Within sX-LDA, the ordered In<sub>0.4</sub>Al<sub>0.6</sub>P<sub>0.8</sub>Sb<sub>0.2</sub>(11-20) surface in R3m (4.1 Å film) is found to have an ionisation energy of 6.01 eV. the BeSiSb<sub>2</sub>(110) surface in I-42d (10.2 Å film) was studied in LDA, where its ionisation energy equals 4.84 eV. the CsRb<sub>2</sub>LaF<sub>6</sub>(010) surface in C2/m (10.5 Å film) was studied in HSEsol, where its ionisation energy equals 8.42 eV. the Ga<sub>3</sub>N<sub>2</sub>P(11-20) surface in P3m1 (5.1 Å film) was studied in r²SCAN, where its ionisation energy equals 5.38 eV.